DFT results

Pb₂SnZnS₄ (Pm, No. 6), under 2 GPa; MS0; electron effective mass: 0.50 m_0
TiPt₂S₂Se₄ (Cm, No. 8), same cell size and shape as ZrPt₂S₂Se₄; r²SCAN+D3(BJ); electron effective mass: 0.63 m_0
SrPtF₆ (Fm-3m, No. 225); HSE06 (remark: doubtful); electron effective mass: 1.55 m_0
RbAlSe₂O₈ (P-3m1, No. 164), under 12 GPa; TASK; electron effective mass: 0.61 m_0
RbY₂TlSe₄ (P-6m2, No. 187); LAK; electron effective mass: 0.76 m_0
K₂InSbI₆ (R3, No. 146); r2SCAN; electron effective mass: 0.27 m_0
HfZr₃Co₄Fe₄In₄ (P-43m, No. 215); HSE06 (remark: doubtful); electron effective mass: 0.47 m_0
carbon diselenide (P4₂/mnm, No. 136); HSE06+D3; electron effective mass: 1.22 m_0
C₂₄H₁₆N₂ (P2₁/c, No. 14); HSE06+D3(BJ); electron effective mass: 3.55 m_0
LaLiCdAs₂ (P3m1, No. 156), -0.75% isotropic strain within the (0001) plane; HSE06; electron effective mass: 0.42 m_0
C₂H₁₂N₁₂O₄ (C2/c, No. 15), under 3 GPa; r²SCAN+D4; electron effective mass: 7.10 m_0
NaCuBi₂O₂S₂ (P-4m2, No. 115); r²SCAN+D3(BJ) (remark: doubtful: two programs disagree under rev-vdW-DF2); electron effective mass: 0.35 m_0
C₄H₄N₈ (P2₁/c, No. 14); rVV10; electron effective mass: 1.67 m_0
carbon tetrabromide (I-42m, No. 121), under 3 GPa; HSE06+D3; electron effective mass: 0.93 m_0
MgCd₂Zn₄Te₇ (R3m, No. 160), under 4 GPa; r2SCAN; electron effective mass: 0.13 m_0
Sc2GeO5 (C2/c), +2% uniaxial strain along [010]; r2SCAN; electron effective mass: 0.89 m_0